Calculated properties

Q: What does DD-PBE0 on HSE06 geometries give for a Ni atom occupying a Ge lattice site in rutile GeO₂ [P4₂/mnm, #136] (charge -1, spin 1/2, about D2h symmetry, nucleus: Ge with 6 O at 1.85 to 1.92 Å, 2.84 Å from the atom with the most spin, mean of 2 alike) (remark: the isotropic part lacks core polarization)?
A: The isotropic component of the germanium-73 hyperfine tensor is -0.51 MHz and the ⁷³Ge anisotropic hf coupling A_aniso (A∥ = A_iso + 2A_aniso) is -0.13 MHz.

Task: estimate the HSE06 result for a Ti interstitial in diamond-cubic Ge [Fd-3m, #227] (at the measured lattice, charge +2, spin 1, about C3v symmetry, nucleus: Ge with 4 Ge at 2.43 to 2.52 Å and 1 Ti at 2.61 Å, 2.61 Å from the atom with the most spin) (remark: the isotropic part lacks core polarization).
Answer: isotropic component of the germanium-73 hyperfine tensor 1.66 MHz and ⁷³Ge anisotropic hf coupling A_aniso (A∥ = A_iso + 2A_aniso) 0.40 MHz